We ran r2SCAN on trigonal Fe$_{8}$GaHf$_{3}$ (P3m1, no. 156) and found that its maximum atomic magnetic moment μ$_{max}$ is 2.50 μB, its magnetization is 1.06 T, its absolute spin polarisation at the Fermi level is 23 % and its ferromagnetic stabilization energy relative to the lowest competing magnetic order is 7 meV per magnetic atom. When monoclinic MnNa$_{2}$O$_{8}$S$_{2}$ (C2/c, no. 15) is calculated with r²SCAN+U, the maximum atomic magnetic moment μ$_{max}$ is 4.28 μB, the magnetization is 0.00 T and the ferromagnetic stabilization energy relative to the lowest competing magnetic order is -3 meV per magnetic atom.